Computed values

IrRh2Sn(100) (space group I4/mmm, tetragonal), film 4.0 angstroms in thickness
functional: r²SCAN
remark: doubtful: it includes the strain energy of another functional's geometry
surface energy per unit area: 1.7 J/m^2

WMoS3Se, scandium on the molybdenum site (ScMo) in a sheet, dopant: Sc, 25%
functional: r²SCAN
remark: doubtful: the moment doesn't fit the electron count, so bands are partly filled on this k-mesh
net spin magnetization integrated over the cell: 0.556 Bohr magnetons
largest atomic spin magnetic moment: 0.194 Bohr magnetons

Si3H, sheet, bromine replacing the outermost hydrogen
functional: HSE
computed Eg: 1.6 eV

NiTi(010) (space group P21/m, monoclinic), film 8.0 angstroms in thickness
functional: GGA-PBEsol
surface energy per unit area: 2.4 J/m^2

zinc germanium dinitride (space group R3m, rhombohedral), silver on the zinc site (AgZn), 1/7 substitution
functional: GGA-PBE
net spin magnetization integrated over the cell: 0.945 Bohr magnetons
largest atomic spin magnetic moment: 0.162 Bohr magnetons

Ti2NbTa2C5 (space group R3m, rhombohedral), boron on the carbon site (BC) (next to 3 Nb and 3 Ta), dopant: B, 6.67%
functional: GGA-PBEsol
unit-cell parameter a: 3.114 angstrom
c: 38.02 angstrom
mean distance between the dopant and its 6 nearest neighbours: 2.240 angstrom
atomic volume change ΔΩ/Ω0: 0.560 %

LiTiO2(100) (space group I41/amd, tetragonal), film 8.1 angstroms in thickness
functional: r²SCAN
surface energy per unit area: 1.1 J/m^2

ZrTiSi4 (space group F222), In substituting for Si (next to 9 Si, 2 Ti and 3 Zr), 1 in 24
functional: GGA-PBE
electronic DOS in a window of about ±0.4 eV centered on the Fermi energy: 0.380 states/eV per atom

InBi, (100) film, about 12 Å thick, with P for the outermost Bi
functional: GGA-PBE
remark: doubtful
electronic DOS in a window of about ±0.2 eV centered on the Fermi energy: 0.271 states/eV per atom

GeS (space group R3m), (11-20) surface, 16.9 Å film
functional: GGA-PBEsol
computed Eg: 0.6 eV
lab value: bulk GeS (Pnma): band gap 1.77 eV (298 K)

Na3SbSe3 (space group P213, cubic), neutral antimony vacancy (VSb), simulation box of 28 atoms
functional: LDA
net spin magnetization integrated over the cell: 0.969 Bohr magnetons
largest atomic spin magnetic moment: 0.281 Bohr magnetons

CaCu5-type lanthanum pentanickel, potassium on the lanthanum site (KLa), dopant: K, 25%
functional: GGA-PBE
electronic DOS in a window of about ±0.4 eV centered on the Fermi energy: 1.190 states/eV per atom
near-EF spin polarization: -27.51 %
net spin magnetization integrated over the cell: 5.024 Bohr magnetons
largest atomic spin magnetic moment: 0.328 Bohr magnetons

2H-tantalum disulphide, sheet, layer count 3
functional: PBE+D3(BJ)
average nearest-neighbor distance: 2.469 angstrom
separation of the outermost nuclei along the surface normal: 14.91 angstrom
mean layer spacing: 5.879 angstrom

ScInAlN3 (space group P21/m, monoclinic)
functional: GGA-PBEsol
hole eff. mass (directional harmonic avg.): 0.639 m0

MoCoSi (space group F-43m, cubic)
functional: GGA-PBE
largest atomic spin magnetic moment: 0.179 Bohr magnetons

ω-titanium, neutral monovacancy (VTi) (14-fold site), supercell size: 36 atoms, reference: pure elements
functional: spline MEAM (force field)
defect formation enthalpy ΔHf: 2.8 eV